DFT results

The reaction [C2H3O2]* + Ru(tmm)(CO)3 → [C2H3O2]Ru(tmm)(CO)2* + CO (Ru(tmm)(CO)3 = tricarbonyl(trimethylenemethane)ruthenium) at a full inhibitor layer of acetic acid (bound by AcOH + OH* → C2H3O2* + H2O; 4.5 per nm²), less one molecule per cell, on hydroxylated monoclinic ZrO2(-111), with 4.5 bridging OH per nm² (1.33 nm² cell) was studied in optB88-vdW//r²SCAN+rVV10 (remark: not checked against measurements; an unconfirmed saddle), where its transition-state energy relative to the separated reactants equals 0.93 eV and its activation energy from the adsorbed state equals 1.97 eV.
Within HSE06 ΔSCF on r²SCAN geometries, Se_Si–Ge_Si in silicon (Si) (charge +2, atom: Se with 3 Si at 2.49 Å and 1 Ge at 2.62 Å, part of the defect) (remark: such values missed their lab check, which had only other elements; one k-point can split like atoms by about 0.3 eV; less sure, as charge may have moved towards the hole) is found to have a Se 3d core-level binding energy shift relative to substitutional Se on the Si site in charge state 0 of 1.30 eV.
Within r²SCAN ΔSCF on r²SCAN+rVV10 geometries, an O atom (in C2H6O2Si; bonded to C and Si; accepting an H bond from O; one of 2 alike) of the adsorbed product of the step O-Si(nPr)(OMe)2* + H → O-Si(OMe)2* + C3H8 (earlier: Si(nPr)(OMe)3 binds at O-H and loses OMe as MeOH) on α-cristobalite SiO2(101) with 4.9 single silanols per nm² (coverage 0.61 per nm²) (remark: not checked against measurements; the product may have lower forms) is found to have a core-level O 1s binding-energy shift (relative to O bonded to C and Si in gaseous Si(nPr)(OMe)3) of 0.63 eV, an initial-state part of the O 1s shift (relative to O bonded to C and Si in gaseous Si(nPr)(OMe)3) of 1.53 eV and a final-state (screening) part of the O 1s shift (relative to O bonded to C and Si in gaseous Si(nPr)(OMe)3) of -0.90 eV.
Within r²SCAN molecular dynamics, one impact of a neutral 15 eV He atom on uncovered W(100) substrate (incident along the normal, on a line that passes 0.19 Å from W 1.5 Å below the top and 0.21 Å from W 4.7 Å below the top, slab at 0 K, depths below the host's highest atom, negative above it) (remark: one trajectory, not a mean) is found to have a projectile depth after 14.7 fs of 0.41 Å, a projectile depth after 18.3 fs of -0.10 Å, a projectile depth after 23.8 fs of -1.23 Å, a projectile depth after 26.4 fs of -1.80 Å, a projectile depth after 28.9 fs of -2.38 Å and a projectile depth after 33.9 fs of -3.53 Å.
Within RPBE//rev-vdW-DF2, the reaction OH* → H* + O* on Rh(111) precovered with 9.9 O per nm² (1.01 nm² cell) (remark: the layer rearranges into a higher form than its reference, and a lower one may exist; the search may have missed a lower arrangement of the layer; the products may have a lower form, or attract) is found to have a reverse activation barrier from the separately adsorbed products of 0.64 eV.
Within HSE06 at r²SCAN's lattice, C_N in disilicon dinitride oxide (Si₂N₂O) (#36) (charge 0, C1 symmetry, atom: the defect's C, with 3 Si as neighbours) is found to have a largest wavenumber from the one-atom partial Hessian (rest of the lattice frozen) of 930 cm-1.
Within harmonic transition-state theory on rev-vdW-DF2, the reaction AlCpCl2* → AlCpCl* + Cl* on Al-terminated Al3Ti(110) (remark: this method missed its lab check on barriers) is found to have a lg(k_fwd/s⁻¹) at 200 °C of 11.1, a lg(k_fwd/s⁻¹) at 300 °C of 11.4, a lg(k_fwd/s⁻¹) at 400 °C of 11.6, a lg(k_rev/s⁻¹) at 300 °C, site-normalised, unit coverages of 12.5 and a log₁₀ of the surface reaction probability per collision from the gas phase at 300 °C of 0.0.
[Co(C₆H₅O₇)(OH)(H₂O)₂]2− in water (distorted octahedral, quartet, ligand bound by 1 alcohol OH and 2 carboxyl O, protonated at coordinated alcohol O; ligand, in any protonation state: citrate) was studied in B3LYP-D4/C-PCM with no outer waters, where its length of the O–H bond to the most positive H atom equals 0.971 Å, its vibrational zero-point energy equals 468.0 kJ/mol and its CN_Co equals 6.
Within r²SCAN+rVV10, wurtzite ZnO co-doped with Na (8.33% of cation sites) and In (8.33% of cation sites) (unstressed, disorder represented by a single Zn₄₀Na₄In₄O₄₈ quasirandom cell) (remark: not checked against measurements) is found to have a lattice constant a of 3.288 Å and a unit-cell edge c of 5.221 Å.
An F atom (bonded to Al of the surface) of intact adsorbed NF3 on Al₂O₃ (amorphous, 7.2 surface F per nm²) (0.90 nm⁻² coverage) was studied in r²SCAN ΔSCF on r²SCAN+rVV10 geometries (remark: its lab check passed, but had no case like this; one small patch, and a learned potential made the glass; the surface is metastable, as it has a lower form; partly dissociated, with a bond stretched by over 18%; at best metastable, as a reacted form is lower; less sure, as electrons probably drifted into a level that the hole pulls down), where its F 1s binding energy (referenced to the vacuum level of the adsorbate-free surface, calibrated to one measured line) equals 692.79 eV.
Within r²SCAN+rVV10, Ta(NMe2)5 adsorbed on bare rutile TiO2(110) (intact molecule, surface coverage 0.87 nm^-2) (remark: the gap nearly closes, so it's sensitive to the cell and method) is found to have a deformation energy of the surface of 0.06 eV, an adsorbate deformation energy of 0.14 eV, an E_int between the deformed adsorbate and surface of -1.33 eV and a nonlocal dispersion component of E_ads of -0.80 eV.
Within scalar-relativistic CCSD(T), an isolated pair of neutral Sb and Ir atoms (lowest electronic state found, spin-unrestricted) (remark: unlike r2SCAN's) is found to have a number of spin-up minus spin-down electrons with the atoms 0.9 Å apart of 0.00.